Calculated properties

Q: What does PET-OMat-S (machine-learned potential) give for monoclinic ScAl3N4 (space group Cm) ((100) in-plane biaxial strain of +2%, no out-of-plane cell relaxation)?
A: The ΔE vs. the undeformed cell is 11.86 meV atom⁻¹ and the average in-plane stress (tensile positive) is 7.832 GPa.

Task: estimate the PET-OMat-S (machine-learned potential) result for trigonal MoSi3C4 (space group P3m1) ([11-20], [1-100] shear strain component = +4.5%).
Answer: ΔE vs. the undeformed cell 8.877 meV atom⁻¹ and shearing stress 5.835 GPa

Q: What does GFN1-xTB (tight binding) give for rhombohedral GeSi3 (space group R3m) (-2% equibiaxial strain in (0001))?
A: The ΔE vs. the undeformed cell is 10.21 meV atom⁻¹ and the average in-plane stress (tensile positive) is -3.723 GPa.

Task: estimate the GGA-PBEsol result for trigonal SiGe (space group P3m1) (uniaxially strained by +2.4% along [11-20]).
Answer: ΔE vs. the undeformed cell 5.376 meV atom⁻¹ and σ_uniaxial (tensile > 0) 3.313 GPa

Task: estimate the rigid-ion Morse (force field) result for orthorhombic SnGe3O8 (space group Cmmm) (uniaxially strained by -1.5% along [001]).
Answer: ΔE vs. the undeformed cell 3.176 meV atom⁻¹ and σ_uniaxial (tensile > 0) -6.852 GPa

Q: What does r²SCAN give for hexagonal LaIr3Si2 (space group P6/mmm) (-2% equibiaxial strain in (0001))?
A: The ΔE vs. the undeformed cell is 16.98 meV atom⁻¹ and the average in-plane stress (tensile positive) is -8.106 GPa.

Task: estimate the PET-OMat-S (machine-learned potential) result for Nb2CAs MAX phase (+1.2% equibiaxial strain in (0001)).
Answer: ΔE vs. the undeformed cell 4.515 meV atom⁻¹ and average in-plane stress (tensile positive) 4.161 GPa

Task: estimate the r²SCAN result for gray antimony (Sb) ([0001], [1-100] shear strain component = +6.75%).
Answer: ΔE vs. the undeformed cell 12.65 meV atom⁻¹ and shearing stress 1.849 GPa

Task: estimate the GGA-PBE result for monoclinic Pb2Sn2SeSTe2 (space group Pm) (+0.5% equibiaxial strain in (001)).
Answer: ΔE vs. the undeformed cell 0.292 meV atom⁻¹ and average in-plane stress (tensile positive) 0.317 GPa

Task: estimate the PBE+D3(BJ) result for monoclinic ZrPtSe4 (space group P2/m) (+3% axial strain along [100] at fixed cross-section).
Answer: ΔE vs. the undeformed cell 2.475 meV atom⁻¹ and σ_uniaxial (tensile > 0) 1.139 GPa

Task: estimate the GGA-PBE result for tetragonal ScBa2NbO6 (space group P4/mmm) (-0.8% equibiaxial strain in (001)).
Answer: ΔE vs. the undeformed cell 1.853 meV atom⁻¹ and average in-plane stress (tensile positive) -2.640 GPa

Task: estimate the LDA result for rutile nickel fluoride ((001) in-plane biaxial strain of +3%, no out-of-plane cell relaxation) (remark: doubtful).
Answer: ΔE vs. the undeformed cell 15.85 meV atom⁻¹ and average in-plane stress (tensile positive) 7.718 GPa

Q: What does GGA-PBEsol give for cubic Sr2HfTiO6 (space group Fm-3m) (+1% equibiaxial strain in (001))?
A: The ΔE vs. the undeformed cell is 2.884 meV atom⁻¹ and the average in-plane stress (tensile positive) is 3.759 GPa.

Task: estimate the GGA-PBEsol result for antifluorite potassium oxide (uniaxially strained by -1.6% along [111]).
Answer: ΔE vs. the undeformed cell 0.475 meV atom⁻¹ and σ_uniaxial (tensile > 0) -0.416 GPa

Q: What does GGA-PBEsol give for monoclinic GeSi7 (space group Pm) (uniaxially strained by -2.4% along [001])?
A: The ΔE vs. the undeformed cell is 5.806 meV atom⁻¹ and the σ_uniaxial (tensile > 0) is -3.690 GPa.

Q: What does PET-MAD-S 1.6 (machine-learned potential) give for Ba3Zr2S7 (space group I4/mmm) (-2.4% biaxial strain in the (001) plane)?
A: The ΔE vs. the undeformed cell is 14.50 meV atom⁻¹ and the average in-plane stress (tensile positive) is -3.793 GPa.

Q: What does PET-OMat-S (machine-learned potential) give for Ni (nickel) (uniaxially strained by -2.25% along [110])?
A: The ΔE vs. the undeformed cell is 4.902 meV atom⁻¹ and the σ_uniaxial (tensile > 0) is -6.776 GPa.

Q: What does PET-OMat-S (machine-learned potential) give for wurtzite zinc telluride (+1.6% equibiaxial strain in (0001))?
A: The ΔE vs. the undeformed cell is 4.293 meV atom⁻¹ and the average in-plane stress (tensile positive) is 1.437 GPa.

Task: estimate the MACE-MPA-0+D3(BJ) (machine-learned potential) result for trigonal AlCu2InO4 (space group P-3m1) (-1.6% equibiaxial strain in (0001)).
Answer: ΔE vs. the undeformed cell 4.332 meV atom⁻¹ and average in-plane stress (tensile positive) -3.755 GPa

Task: estimate the PET-MAD-S 1.6 (machine-learned potential) result for monoclinic Sn3GeSi2N8 (space group Pm) (-2% equibiaxial strain in (001)).
Answer: ΔE vs. the undeformed cell 8.880 meV atom⁻¹ and average in-plane stress (tensile positive) -5.360 GPa

Q: What does MACE-MPA-0 (machine-learned potential) give for monoclinic Ga2Al2SbAs3 (space group Cm) (+1.5% equibiaxial strain in (010))?
A: The ΔE vs. the undeformed cell is 4.201 meV atom⁻¹ and the average in-plane stress (tensile positive) is 1.774 GPa.

Q: What does GFN1-xTB (tight binding) give for orthorhombic InGa3P3Sb (space group Pmm2) (uniaxially strained by +1.2% along [100])?
A: The ΔE vs. the undeformed cell is 0.925 meV atom⁻¹ and the σ_uniaxial (tensile > 0) is 1.021 GPa.

Q: What does PET-OMAD-S (machine-learned potential) give for La2Pt3Pd3 (space group P-4m2) (+2% biaxial strain in the (100) plane) (remark: doubtful)?
A: The ΔE vs. the undeformed cell is -4.928 meV atom⁻¹ and the average in-plane stress (tensile positive) is 1.151 GPa.

Q: What does AM05 give for M'-yttrium tantalate ((100) in-plane biaxial strain of +1%, no out-of-plane cell relaxation)?
A: The ΔE vs. the undeformed cell is 2.553 meV atom⁻¹ and the average in-plane stress (tensile positive) is 3.254 GPa.